DFT results

[LAK on r²SCAN geometries] InGaZnO4 in the amorphous phase, In atom (bonded to 6 O at 2.09 to 2.60 Å), non-defective cell, melt-quench realization 2 (remark: such values missed their lab check, which had only other elements; a learned potential made the glass): C_Q(¹¹⁵In) = 123 MHz
[HSE06 on r²SCAN geometries] amorphous indium gallium zinc oxide with an atomic ratio of In:Ga:Zn = 2:1:1, In atom (bonded to 6 O; to 5 O without the defect; 3.72 Å from the defect) at an O vacancy (charge +2; the missing O was bonded to 1 In, 1 Ga and 1 Zn; nearest metals Ga at 2.1 Å, Zn at 2.1 Å, In at 2.3 Å, In at 3.7 Å and In at 3.8 Å) (remark: such values missed their lab check, which had only other elements; a learned potential made the glass): C_Q(¹¹⁵In) = -245 MHz
[r²SCAN with semicore states] In2O3 in the amorphous phase, In atom (bonded to 6 O at 2.03 to 2.26 Å), non-defective cell, melt-quench realization 1 (remark: such values missed their lab check, which had only other elements; a learned potential made the glass; the sign means little, as η is near 1): C_Q(¹¹⁵In) = 185 MHz
[LAK on r²SCAN geometries] amorphous In-Ga-Zn oxide (In:Ga:Zn = 10:1:1), In atom (bonded to 6 O; 3.66 Å from the defect) at an O vacancy holding one H (charge -1; as H on metal; the missing O was bonded to 4 In; nearest metals In at 2.2 Å, In at 2.2 Å, In at 2.2 Å, In at 2.3 Å and In at 3.6 Å) (remark: such values missed their lab check, which had only other elements; a learned potential made the glass; it may ionize in a larger cell; metals trap two of the electrons, and in HSE06 such forms are almost never as stable as charge +1): C_Q(¹¹⁵In) = 153 MHz
[r²SCAN with semicore states] a-In-Ga-O (cation ratio In:Ga = 3:1), In atom (bonded to 6 O at 2.07 to 2.40 Å), non-defective cell, melt-quench realization 3 (remark: such values missed their lab check, which had only other elements; a learned potential made the glass): C_Q(¹¹⁵In) = 217 MHz
[HSE06 on r²SCAN geometries] amorphous indium gallium zinc oxide with an atomic ratio of In:Ga:Zn = 3:1:2, In atom (bonded to 6 O; 3.92 Å from the defect) at an O vacancy (charge 0; the missing O was bonded to 2 In, 1 Ga and 1 Zn; nearest metals In at 1.5 Å, In at 1.7 Å, Ga at 2.3 Å, Zn at 2.9 Å and Ga at 3.4 Å) (remark: such values missed their lab check, which had only other elements; a learned potential made the glass; includes a lasting rearrangement of the glass): C_Q(¹¹⁵In) = 259 MHz